Calculated properties

Within r²SCAN+rVV10 with HSE06 band edges, As<sub>2</sub>Se<sub>3</sub>(010)/ScNiBi(110) is found to have a valence offset (film less substrate) of -1.17 eV and a conduction offset (film less substrate) of 0.59 eV.